Simulation summary

At the HISS level, interstitial-type O defect near the boundary of non-crystalline HfO2 on non-crystalline In2O3 (site in a-In2O3 at 6.9 Å from interface no. 1, bound to 2 O in the +2 state and to 4 In in the -2 state) (remark: one site in one model; one charge is only metastable; the glass itself may hold the carrier; its depth differs with its charge; the same calculation in HSE06 missed its lab check) shows a thermodynamic charge-state transition energy (0/-1) measured from the valence band top of amorphous In2O3 of 3.28 eV.